First-principles data

ωB97M-V//ωB97X-D3(BJ) predicts that the gas-phase dissociation GeCl3(Me-amd)⁺ → GeCl3 + Me-amd⁺ (rearranged) (Me-amd: N,N'-dimethylacetamidinato) (remark: not checked against measurements) has a fragmentation energy at 0 K of 3.16 eV.

RPBE//rev-vdW-DF2 predicts that the reaction CH3C(CH2)CH3* → CH3C(CH)CH3* + H* on Al/Co-terminated CoAl(110) (remark: not checked against measurements) has a surface reaction energy ΔE, each adsorbate in its own cell of -0.16 eV.

HISS gives vacant O site near the boundary between non-crystalline Al₂O₃ and non-crystalline InGa₃Zn₂O₈ (4-coordinated site (all Al) in amorphous Al₂O₃, 3.2 Å away from interface 1) (remark: one site in one model; one charge is only metastable; the same calculation in HSE06 missed its lab check) a defect level (+1/0) above E_V of a-InGa₃Zn₂O₈ of 4.54 eV.

DFT (PBEsol) predicts that the WC(50-52) twin GB (WC prototype) (remark: not checked against measurements) has a grain boundary energy of 3.498 J/m².